Computed values

According to GGA-PBEsol, NbCr2C2 (space group R-3m) has a formation enthalpy of -0.22 eV per atom.